## In2Al3As5 [I-4m2], at 2 GPa
PET-MAD-S 1.6 (machine-learned potential) results
minimum optical phonon frequency ω_min at the Γ point (imaginary modes negative): 48.36 cm^-1

## AlCoMn [#129]
optB88-vdW+SOC results
DOS within ~0.2 eV of E_F: 0.907 states/eV per atom
largest atomic spin magnetic moment: 1.304 μ_B
maximum absolute m_orb over all atomic sites: 0.041 μ_B

## Ba2HFI2 [#115], in the Ba2HFBr2 lattice
HSE06 hybrid DFT results
calculated E_gap: 4.3 eV

## ordered NaBr0.5Cl0.5 [#65]
DFT (PBEsol) results
static dielectric constant: 4

## yttrium fluoroselenide [#186]
SevenNet-0 (machine-learned potential) results
formation energy from the elements: -2.8 eV/atom

## ordered BaGa0.5Al0.5 [#160]
DFT (PBEsol) results
C44: 2.67 GPa
VRH Poisson's ratio: 0.284

## TiBiS2 [P-6m2]
r2SCAN+SOC results
DOS within ~0.2 eV of E_F: 0.301 states/eV per atom
largest atomic spin magnetic moment: 0.670 μ_B
maximum absolute m_orb over all atomic sites: 0.012 μ_B

## AuRhLa2 [#160]
r2SCAN meta-GGA results
in-plane ρλ product: 30.40 10⁻¹⁶ Ω m²
(ρλ)_c: 30.71 10⁻¹⁶ Ω m²